Calculated properties

| crystal | symmetry | functional | lowest zone-centre optic mode frequency (negative when imaginary) [cm-1] |
|---|---|---|---|
| yttrium silver germanide (Y2AgGe6) | Amm2, no. 38 | SevenNet-l3i5 (machine-learned potential) | -84.09 |
| BeAg2GeO4 | I-4 | DFT (PBEsol) | 53.53 |
| chromium tantalum molybdenum carbide (Cr2TaMoC4) | P2/m, no. 10 | MACE-MPA-0 (machine-learned potential) | -127.4 |
| HgAt2 | I-42d, no. 122 | DFT (PBEsol) | 17.95 |